DFT results

Crystal & Space group & Case & Theory & Remark & Energy relative to the P4mm structure [meV/atom] \\
\hline
TiSrO3 & Amm2, No. 38 & - & PBE+rVV10L & - & -0.17 \\
cubic PbTiO3 & Pm-3m & started as Pmmm & MACE-MPA-0+D3(BJ) (machine-learned potential) & - & 17.70 \\
rhombohedral TiBaO3 & R3m, No. 160 & - & DFT (PBEsol) & doubtful: it includes the strain energy of another functional's geometry & -1.36 \\
BiAgO2 & R-3m, No. 166 & - & DFT-LDA & - & -117.5 \\
tetrataenite (FeNi) & - & input structure: Cmmm, No. 65 & EAM (force field) & - & 0.25 \\
cubic PbZrO3 & Pm-3m & started as Pmmm & DFT (PBEsol) & doubtful: it includes the strain energy of another functional's geometry & 25.10 \\
WTeO6 & P21/c, No. 14 & - & PET-OMAD-S (machine-learned potential) & - & -72.44 \\
CuPt-ordered In2AsSb & R3m, No. 160 & - & PBE+rVV10L & - & -103.8 \\
BiScO3 & R3c & - & DFT (PBEsol) & - & -89.32 \\
Ba2ZrTiO6 & P4mm & started as Cm & DFT (PBE) & - & 0.04 \\